{"compound": "gaseous Mo(SiH3)F5", "system": "name: pentafluoro(silyl)molybdenum", "method": "binary-encounter-Bethe (BEB) theory on Hartree-Fock orbitals with an ωB97M-V threshold", "remark": "not checked against measurements; Hartree-Fock's electronic state may differ from DFT's", "total electron-impact ionization cross section at 12 eV [Å²]": 0.101, "total electron-impact ionization cross section at 15 eV [Å²]": 0.359, "total electron-impact ionization cross section at 20 eV [Å²]": 1.70, "total electron-impact ionization cross section at 30 eV [Å²]": 5.50, "total electron-impact ionization cross section at 50 eV [Å²]": 9.38, "total electron-impact ionization cross section at 70 eV [Å²]": 10.9}
{"compound": "gaseous MoO2Cl(OiPr)", "system": "name: chloro(isopropoxo)dioxomolybdenum", "method": "ωB97X-D3(BJ)", "largest O-Mo-O angle [degrees]": 110}